Calculated properties

crystal  system  theory  remark  result
scission of surface-bound CH3C into surface-bound CH3 and a carbon adatom on the Si termination of Mo5Si3(110)  -  harmonic transition-state theory on r2SCAN+rVV10//rev-vdW-DF2  the same calculation in rev-vdW-DF2 missed its lab check on barriers  log10 kf(200 °C) in s⁻¹ -11.3; log10 kf(300 °C) in s⁻¹ -7.0; log10 kf(400 °C) in s⁻¹ -4.0; log10(k_rev/s⁻¹) at 300 °C, per site at unit coverages 0.2
loss of one O atom from adsorbed MoOBr2 to the Mo(110) surface, leaving MoBr2* and O*  -  harmonic transition-state theory on rev-vdW-DF2  this method missed its lab check on barriers; the saddle has no imaginary mode on a rigid slab; the barrier may be too low, as DFT didn't follow the whole path  log10 kf(200 °C) in s⁻¹ 12.2; log10 kf(300 °C) in s⁻¹ 12.2; log10 kf(400 °C) in s⁻¹ 12.2; log10(k_rev/s⁻¹) at 300 °C, per site at unit coverages 6.4
surface reaction CCCCC_ads → CCC_ads + C2_ads over Rh(211)  -  harmonic transition-state theory on RPBE//rev-vdW-DF2  -  log10 kf(200 °C) in s⁻¹ 5.4; log10 kf(300 °C) in s⁻¹ 6.8; log10 kf(400 °C) in s⁻¹ 7.8; log10(k_rev/s⁻¹) at 300 °C, per site at unit coverages -1.0
dissociation of adsorbed SiF2N(CH3)2 into adsorbed N(CH3)2 and SiF2 on the Si-terminated (112) surface of tetragonal MoSi2  -  harmonic transition-state theory on optB88-vdW//rev-vdW-DF2  the same calculation in rev-vdW-DF2 missed its lab check on barriers  log10 kf(200 °C) in s⁻¹ 6.2; log10 kf(300 °C) in s⁻¹ 7.4; log10 kf(400 °C) in s⁻¹ 8.3; log10(k_rev/s⁻¹) at 300 °C, per site at unit coverages 9.5
*RuCl4 + *B → *RuCl3 + *BCl on Ru(0001)  -  harmonic transition-state theory on RPBE//rev-vdW-DF2  the saddle is only one stage's, and another may be higher; DFT didn't follow the whole path  log10 of the forward rate constant in site⁻¹ s⁻¹ at 200 °C and unit coverages 6.1; log10 of the forward rate constant in site⁻¹ s⁻¹ at 300 °C and unit coverages 7.2; log10 of the forward rate constant in site⁻¹ s⁻¹ at 400 °C and unit coverages 8.0; log10(k_rev/s⁻¹) at 300 °C, per site at unit coverages 4.3
the reaction SiF2* → SiF* + F* on Si-terminated tetragonal WSi2(112)  -  harmonic transition-state theory on r2SCAN+rVV10//rev-vdW-DF2  the same calculation in rev-vdW-DF2 missed its lab check on barriers; the surface itself rearranges  log10 kf(200 °C) in s⁻¹ 4.8; log10 kf(300 °C) in s⁻¹ 6.1; log10 kf(400 °C) in s⁻¹ 7.0; log10(k_rev/s⁻¹) at 300 °C, per site at unit coverages 4.7; log10 of the reactive uptake coefficient per gas-surface collision at T = 300 °C 0.0
reaction AlH(N(CH3)2)2* → Al(N(CH3)2)2* + H* on Al/Sc-terminated Al3Sc(111)  -  harmonic transition-state theory on RPBE//rev-vdW-DF2  -  log10 kf(200 °C) in s⁻¹ 10.6; log10 kf(300 °C) in s⁻¹ 11.1; log10 kf(400 °C) in s⁻¹ 11.5; log10(k_rev/s⁻¹) at 300 °C, per site at unit coverages 8.9; log10 of the reactive uptake coefficient per gas-surface collision at T = 300 °C -0.1
the reaction Al(hfac)(CH3)* → Al(CH3)* + hfac* on Al-terminated θ-CuAl2(001)  hfac: hexafluoroacetylacetonate  harmonic transition-state theory on optB88-vdW//rev-vdW-DF2  the same calculation in rev-vdW-DF2 missed its lab check on barriers; the saddle has no imaginary mode on a rigid slab; the barrier may be too low, as DFT didn't follow the whole path  log10 kf(200 °C) in s⁻¹ -4.0; log10 kf(300 °C) in s⁻¹ -1.0; log10 kf(400 °C) in s⁻¹ 1.2
bond scission in adsorbed SiBrCl3 yielding SiCl3* + Br* on the Si/Ti-terminated (131) plane of the C54 polymorph of TiSi2 (Miller indices for a < b < c)  -  harmonic transition-state theory on RPBE//rev-vdW-DF2  no saddle was found on the path; the reactant is unbound in this method, so this means little  log10 kf(200 °C) in s⁻¹ 13.0; log10 kf(300 °C) in s⁻¹ 13.1; log10 kf(400 °C) in s⁻¹ 13.1
the reaction Ru(EtCp)* → Ru(cyclo[C(CHCH3)CHCHCHCH])* + H* on Ru/Si-terminated CsCl-type RuSi(110)  -  harmonic transition-state theory on RPBE//rev-vdW-DF2  -  log10 kf(200 °C) in s⁻¹ 0.7; log10 kf(300 °C) in s⁻¹ 2.8; log10 kf(400 °C) in s⁻¹ 4.3; log10(k_rev/s⁻¹) at 300 °C, per site at unit coverages 10.2
CH3NCNCH3* → CH3NCNCH2* + H* on the Si-terminated CoSi2(111) surface  -  harmonic transition-state theory on r2SCAN+rVV10//rev-vdW-DF2  the same calculation in rev-vdW-DF2 missed its lab check on barriers  log10 kf(200 °C) in s⁻¹ -2.8; log10 kf(300 °C) in s⁻¹ -0.1; log10 kf(400 °C) in s⁻¹ 1.9; log10(k_rev/s⁻¹) at 300 °C, per site at unit coverages 6.4; log10 of the reactive uptake coefficient per gas-surface collision at T = 300 °C 0.0
reaction Al(CH3CH(CH2)CH3)3* → Al(CH3CH(CH2)CH3)2* + CH3CH(CH2)CH3* on Al-terminated RuAl(100)  -  harmonic transition-state theory on optB88-vdW//rev-vdW-DF2  the same calculation in rev-vdW-DF2 missed its lab check on barriers  log10 kf(200 °C) in s⁻¹ 8.5; log10 kf(300 °C) in s⁻¹ 9.4; log10 kf(400 °C) in s⁻¹ 10.0; log10(k_rev/s⁻¹) at 300 °C, per site at unit coverages 7.4; log10 of the reactive uptake coefficient per gas-surface collision at T = 300 °C 0.0
surface reaction CH3CHCH3_ads → CH3CCH3_ads + H_ads on NiSi(111), Ni/Si termination  -  harmonic transition-state theory on rev-vdW-DF2  this method missed its lab check on barriers; the barrier may be too low, as DFT didn't follow the whole path  log10 kf(200 °C) in s⁻¹ -1.0; log10 kf(300 °C) in s⁻¹ 1.4; log10 kf(400 °C) in s⁻¹ 3.2; log10(k_rev/s⁻¹) at 300 °C, per site at unit coverages 4.5
CH3CHC* → CH2CHC* + H* on the Al-terminated Al3Ta(110) surface  -  harmonic transition-state theory on optB88-vdW//rev-vdW-DF2  the same calculation in rev-vdW-DF2 missed its lab check on barriers  log10 kf(200 °C) in s⁻¹ 0.7; log10 kf(300 °C) in s⁻¹ 2.9; log10 kf(400 °C) in s⁻¹ 4.4; log10(k_rev/s⁻¹) at 300 °C, per site at unit coverages 7.6
*CH3CH2C(O)CCHCHCH + *O → *CH3CH2C(O)CCHCHC + *OH on Co(0001)  -  harmonic transition-state theory on r2SCAN+rVV10//rev-vdW-DF2  the same calculation in rev-vdW-DF2 missed its lab check on barriers  log10 of the forward rate constant in site⁻¹ s⁻¹ at 200 °C and unit coverages 3.1; log10 of the forward rate constant in site⁻¹ s⁻¹ at 300 °C and unit coverages 4.8; log10 of the forward rate constant in site⁻¹ s⁻¹ at 400 °C and unit coverages 6.1
Al(CH3)3* decomposition to Al(CH3)2* + CH3* on an Al-terminated γ-TiAl(110) slab  -  harmonic transition-state theory on RPBE//rev-vdW-DF2  -  log10 kf(200 °C) in s⁻¹ 11.8; log10 kf(300 °C) in s⁻¹ 11.9; log10 kf(400 °C) in s⁻¹ 11.9; log10(k_rev/s⁻¹) at 300 °C, per site at unit coverages 9.8; log10 of the reactive uptake coefficient per gas-surface collision at T = 300 °C -5.2
*CHCHO + *O → *CHCO + *OH on W(110)  -  harmonic transition-state theory on r2SCAN+rVV10//rev-vdW-DF2  the same calculation in rev-vdW-DF2 missed its lab check on barriers  log10 of the forward rate constant in site⁻¹ s⁻¹ at 200 °C and unit coverages -9.4; log10 of the forward rate constant in site⁻¹ s⁻¹ at 300 °C and unit coverages -5.5; log10 of the forward rate constant in site⁻¹ s⁻¹ at 400 °C and unit coverages -2.7; log10(k_rev/s⁻¹) at 300 °C, per site at unit coverages 0.7
elementary step Al(C2H5)2F* → Al(C2H5)F* + C2H5* on NiAl(110) with mixed Al/Ni termination  -  harmonic transition-state theory on RPBE//rev-vdW-DF2  -  log10 kf(200 °C) in s⁻¹ 8.3; log10 kf(300 °C) in s⁻¹ 9.0; log10 kf(400 °C) in s⁻¹ 9.4; log10(k_rev/s⁻¹) at 300 °C, per site at unit coverages 9.2; log10 of the reactive uptake coefficient per gas-surface collision at T = 300 °C -5.8
the reaction MoO(NH)* → Mo(OH)N* on Mo/N-terminated β-Mo2N(001)  -  harmonic transition-state theory on r2SCAN+rVV10//rev-vdW-DF2  the same calculation in rev-vdW-DF2 missed its lab check on barriers  log10 kf(200 °C) in s⁻¹ -16.0; log10 kf(300 °C) in s⁻¹ -10.8; log10 kf(400 °C) in s⁻¹ -7.2; log₁₀ of the backward rate constant kb (s⁻¹) at 300 °C -4.3
the reaction CH3CHCHC* → CH2CHCHC* + H* on Si-terminated Mo3Si(110)  -  harmonic transition-state theory on r2SCAN+rVV10//rev-vdW-DF2  the same calculation in rev-vdW-DF2 missed its lab check on barriers  log10 kf(200 °C) in s⁻¹ 1.0; log10 kf(300 °C) in s⁻¹ 3.0; log10 kf(400 °C) in s⁻¹ 4.5; log10(k_rev/s⁻¹) at 300 °C, per site at unit coverages 6.9
reaction SiO* → O* + Si* on Si-terminated NiSi2(111)  -  harmonic transition-state theory on RPBE//rev-vdW-DF2  -  log10 kf(200 °C) in s⁻¹ -3.1; log10 kf(300 °C) in s⁻¹ -0.2; log10 kf(400 °C) in s⁻¹ 1.8; log10(k_rev/s⁻¹) at 300 °C, per site at unit coverages 6.7; log10 of the reactive uptake coefficient per gas-surface collision at T = 300 °C 0.0
the reaction Ti(N(CH3)2)(NH2)(Cp)* → Ti(HN(CH3)2)Cp(NH)* on N/Ti-terminated TiN(100)  -  harmonic transition-state theory on rev-vdW-DF2  this method missed its lab check on barriers; further bonds break past the saddle  log10 kf(200 °C) in s⁻¹ -4.1; log10 kf(300 °C) in s⁻¹ -1.1; log10 kf(400 °C) in s⁻¹ 1.1; log₁₀ of the backward rate constant kb (s⁻¹) at 300 °C 8.3
amidine formation on Cu(111) via Me-amd(ad) + NH3(ad) → HMe-amd(ad) + NH2(ad)  HMe-amd: N,N'-dimethylacetamidine, Me-amd: N,N'-dimethylacetamidinate  harmonic transition-state theory on rev-vdW-DF2  this method missed its lab check on barriers  log10 of the forward rate constant in site⁻¹ s⁻¹ at 200 °C and unit coverages 3.7; log10 of the forward rate constant in site⁻¹ s⁻¹ at 300 °C and unit coverages 5.0; log10 of the forward rate constant in site⁻¹ s⁻¹ at 400 °C and unit coverages 5.9; log10(k_rev/s⁻¹) at 300 °C, per site at unit coverages 10.3
the reaction Rh(CH2CHCH)* → Rh* + CH2CHCH* on Si-terminated MnP-type RhSi(011) (axes b < a < c)  -  harmonic transition-state theory on rev-vdW-DF2  this method missed its lab check on barriers; DFT didn't follow the whole path  log10 kf(200 °C) in s⁻¹ 8.3; log10 kf(300 °C) in s⁻¹ 9.1; log10 kf(400 °C) in s⁻¹ 9.7; log10(k_rev/s⁻¹) at 300 °C, per site at unit coverages 11.5
cleavage of one O atom from adsorbed CH2C(O)CHCC to form CH2CCHCC* and O* on the Sc/Si termination of ScSi(010) (axes chosen so that c < a < b)  -  harmonic transition-state theory on r2SCAN+rVV10//rev-vdW-DF2  the same calculation in rev-vdW-DF2 missed its lab check on barriers  log10 kf(200 °C) in s⁻¹ -1.4; log10 kf(300 °C) in s⁻¹ 1.2; log10 kf(400 °C) in s⁻¹ 3.0
reaction Ta((CH3)3CN)(N(CH3)2)(NH)* → Ta((CH3)3CN)(HN(CH3)2)N* on N-terminated ε-TaN(10-11)  -  harmonic transition-state theory on rev-vdW-DF2  this method missed its lab check on barriers  log10 kf(200 °C) in s⁻¹ -2.6; log10 kf(300 °C) in s⁻¹ 0.1; log10 kf(400 °C) in s⁻¹ 2.0; log₁₀ of the backward rate constant kb (s⁻¹) at 300 °C 5.6
*CH3CH + *O → *CH3C + *OH on Ir(211)  -  harmonic transition-state theory on optB88-vdW//rev-vdW-DF2  the same calculation in rev-vdW-DF2 missed its lab check on barriers  log10 of the forward rate constant in site⁻¹ s⁻¹ at 200 °C and unit coverages -5.2; log10 of the forward rate constant in site⁻¹ s⁻¹ at 300 °C and unit coverages -2.1; log10 of the forward rate constant in site⁻¹ s⁻¹ at 400 °C and unit coverages 0.1; log10(k_rev/s⁻¹) at 300 °C, per site at unit coverages -3.7
reaction Al(N(CH3)2)(C2H5)2* → Al(N(CH3)2)(C2H5)* + C2H5* on Al-terminated Al3Ti(110)  -  harmonic transition-state theory on r2SCAN+rVV10//rev-vdW-DF2  the same calculation in rev-vdW-DF2 missed its lab check on barriers; the saddle is mainly another motion than the bond's breaking  log10 kf(200 °C) in s⁻¹ 10.2; log10 kf(300 °C) in s⁻¹ 10.4; log10 kf(400 °C) in s⁻¹ 10.6; log10(k_rev/s⁻¹) at 300 °C, per site at unit coverages 8.0; log10 of the reactive uptake coefficient per gas-surface collision at T = 300 °C 0.0
SiF3N(CH3)2* → SiF2N(CH3)2* + F* step on the Ni-terminated δ-Ni2Si(100) slab (axes b < a < c)  -  harmonic transition-state theory on rev-vdW-DF2  this method missed its lab check on barriers  log10 kf(200 °C) in s⁻¹ 2.1; log10 kf(300 °C) in s⁻¹ 3.8; log10 kf(400 °C) in s⁻¹ 5.0; log10(k_rev/s⁻¹) at 300 °C, per site at unit coverages 2.3; log10 of the reactive uptake coefficient per gas-surface collision at T = 300 °C -5.2